Simulation summary

exchange reaction NbF5(g) + SiH2Cl2(g) → NbHF4(g) + SiHCl2F(g) by transition-state theory with Eckart tunneling on ωB97M-V//ωB97X-D3(BJ) (remark: not checked against measurements) -> log₁₀[k∞(100 °C)/(cm³ molec⁻¹ s⁻¹)] -23.9, log₁₀[k∞(200 °C)/(cm³ molec⁻¹ s⁻¹)] -22.0, log₁₀[k∞(300 °C)/(cm³ molec⁻¹ s⁻¹)] -20.8, log₁₀[k∞(400 °C)/(cm³ molec⁻¹ s⁻¹)] -19.8
tetragonal (P42/nmc) Hf0.5Zr0.5O2 with Ge on 6.25% of the cation sites, clamped to the polar phase's (001) plane at -2% biaxial strain, in its own lowest orientation, one quasi-random Hf15Zr15Ge2O64 cell by HSE06 on r2SCAN+rVV10 geometries (remark: not checked against measurements) -> calculated electronic band gap (counting any defect levels) 5.89 eV
cyclo[CH(O)CH2CH2CHCHCH]_ads → cyclo[CH(O)CH2CHCHCHCH]_ads + H_ads at the ruthenium (10-15) surface by rev-vdW-DF2 -> C–H distance in the transition state, breaking bond 1.46 Å, ν‡ (magnitude of the imaginary frequency, fixed slab) 696 1/cm, net Bader charge on the adsorbate in the activated complex -0.80 e, ZPE correction to the forward barrier -0.14 eV
methylated silica glass (SiCOH) with three Si atoms per methyl group (simulation cell Si30C10O55H30), one H2O molecule, static geometry at the minimum-energy site of one simulation cell, centre 2.59 Å from the closest atom of the guest-free glass, closest contact H···O = 2.01 Å by r2SCAN+rVV10 (remark: the glass is a bond-switching model) -> q_Bader(molecule) -0.02 e, bond length (maximum over the molecule's bonds) 0.971 Å, displacement of the most displaced atom of the amorphous host 0.25 Å, host strain energy 0.03 eV
RhAl (space group No. 221), suspended (111)-oriented film, 0.77 nm in thickness,, 9 atomic planes, both outermost planes Al, [1-21] transport at 300 K by r²SCAN (remark: not checked against measurements) -> ballistic conductance per unit width at E − EF = -0.2 eV 6.19 G₀/nm, ballistic conductance per unit width at E − EF = -0.1 eV 5.76 G₀/nm, ballistic conductance per unit width at E − EF = +0.1 eV 5.78 G₀/nm, ballistic conductance per unit width at E − EF = +0.2 eV 6.18 G₀/nm
freestanding (100)-oriented brookite (Pbca) TiO2 film 8 cation layers thick, indexed with a = 9.2 Å, b = 5.4 Å, c = 5.1 Å, no adsorbates by HSE06 on r2SCAN+rVV10 geometries (remark: not checked against measurements) -> surface energy (mean of both faces) 0.98 J/m2, magnitude of the vacuum-level offset between the two faces 0.02 eV
amorphous Ta2O5 network, one N2 molecule, static geometry at the minimum-energy site of one simulation cell, centre 2.29 Å from the closest atom of the guest-free glass, closest contact N···O = 2.47 Å by r2SCAN+rVV10 (remark: a learned potential made the glass) -> q_Bader(molecule) -0.04 e, internuclear distance of the molecule's bond 1.110 Å, displacement of the most displaced atom of the amorphous host 0.27 Å, host strain energy 0.26 eV
beta-Si3N4, C_Si-V_N pair, charge 0, spin 1/2, on the N site with 3 Si at a mean 1.73 Å, about Cs symmetry, nucleus: Si with 3 N at 1.75 to 1.77 Å, 3.28 Å from the atom with the most spin by r2SCAN on HSE06 geometries (remark: the isotropic part lacks core polarization) -> isotropic hyperfine constant a(²⁹Si) -11.0 MHz, ²⁹Si anisotropic HFCC A_aniso (A∥ = A_iso + 2A_aniso) -1.49 MHz
amorphous oxide with a metal composition of In:Ga:Zn = 4:1:1, O atom (bonded to 3 In and 1 Ga at 2.18 to 2.21 Å), quenched, defect-free, sample ID 1 by r2SCAN with semicore states (remark: such values missed their lab check; a learned potential made the glass) -> ¹⁷O C_Q 3.02 MHz
hydroxylated bixbyite Y2O3(111) [3.1 bridging OH nm⁻², 3.1 OH nm⁻² → Cl], reaction OH(surface) + HCl(g) → Cl(surface) + H2O(g), cell area 1.94 nm² by HSE06//r2SCAN+rVV10 (remark: not checked against measurements) -> mean differential reaction energy over the range from zero to this coverage -0.73 eV, average ΔE of reaction over the coverage range from 2.1 per nm² to the present coverage -0.33 eV
one Fe atom on free-standing single-layer 1H-MoS2 with a lone substitutional Re on one Mo position by r2SCAN+rVV10 (remark: not checked against measurements) -> penetration barrier through the sheet from the landing site 1.90 eV
amorphous oxide with a metal composition of In:Ga:Zn = 4:2:3, Ga atom (bonded to 5 O; to 4 O without the defect; 3.06 Å from the defect) at an O vacancy holding two H (charge +2; as one H on metal and a hydroxyl; the missing O was bonded to 3 In and 1 Zn; nearest metals In at 2.0 Å, Zn at 2.1 Å, In at 2.3 Å, In at 2.7 Å and Ga at 3.1 Å) by LAK on r2SCAN geometries (remark: such values missed their lab check; a learned potential made the glass) -> quadrupole interaction constant C_Q of the ⁷¹Ga nucleus 18.1 MHz
reaction PtF6(g) + 5/2 SiH2Cl2(g) → PtSi(s) + 3/2 SiF4(g) + 5 HCl(g) by ωB97M(2) with measured sublimation enthalpies and rev-vdW-DF2's formation energy of the solid (remark: the same calculation in ωB97M-V missed its lab check) -> reaction enthalpy ΔH at T = 298 K -16.36 eV
otherwise H-covered 4H-SiC(000-1) with bilayer steps, reaction SiHCl3(g) → SiHCl2* + Cl* (dissociative adsorption; SiHCl2 goes to the C atom and Cl to the Si atom) at an atom of a step's edge and a top atom bonded to it (bare Si and bare C), 2.62 nm² cell by r2SCAN+rVV10 -> zero-point energy correction to the activation energy from the adsorbed state 0.00 eV, ΔZPE of the transition state relative to the separated reactants 0.01 eV, zero-point vibrational contribution to ΔE_ads in the pre-reaction state 0.01 eV, zero-point correction to ΔE_rxn, from the separated reactants to the product 0.06 eV
InGaZnO4 (space group No. 10), V_Zn-H_i pair, Ga and Zn ordered in rows, charge -1, atom: O with 2 Ga at 1.85 Å and 1 Zn at 2.17 Å, 2.0 Å from the defect by PBEsol ΔSCF on r2SCAN geometries (remark: such values missed their lab check) -> O 1s XPS chemical shift vs. the equivalent site in the defect-free crystal -0.97 eV, O 1s XPS chemical shift vs. the mean of all oxygen sites in the defect-free crystal -0.71 eV
interstitial H near the interface of amorphous HfO2 on amorphous SiO2, 4.0 Å into the amorphous SiO2 from interface 2, bonded to 1 O at charge +1, bonded to 1 Si at charge -1 by HSE (remark: one site in one model; a metastable level; its depth differs with its charge; this method missed its lab check) -> Et − Ev (+1/0), a-HfO2 4.68 eV, energy from the +1/0 transition level up to the amorphous HfO2 CBM 0.87 eV, Et − Ev (+1/0), a-SiO2 5.20 eV, energy from the +1/0 transition level up to the amorphous SiO2 CBM 2.28 eV